At the r²SCAN+rVV10 level, (benzene)(1,3-cyclohexadiene)ruthenium adsorbed on a full inhibitor layer of bis(dimethylamino)dimethylsilane (bound by SiMe2(NMe2)2 + H* → SiC4H12N* + C2H7N; 2.1 per nm²), less one molecule per cell, on amorphous SiO2 with 4.1 OH per nm² (1.45 nm² cell) (remark: not checked against measurements; one patch of a glass that a learned potential made; the reference layer relaxed to a lower form; the slab has a lower form) shows a molecular adsorption energy (negative if bound) of -0.79 eV.